DFT results

[HSE06 hybrid DFT] hexagonal La2O3 [P-3m1], Sc on La's site, charge -1, spin 1/2, about Cs symmetry, nucleus: La with 7 O at 2.34 to 2.84 Å, with the most spin (remark: hardly checked against measurements for such a metal; the cell is far too small for this state; the orbital term is left out, and may be large; the isotropic part lacks core polarization): isotropic ¹³⁹La hyperfine coupling a = 9.96 MHz, axial ¹³⁹La hyperfine coupling b (A∥ = a + 2b) = 4.73 MHz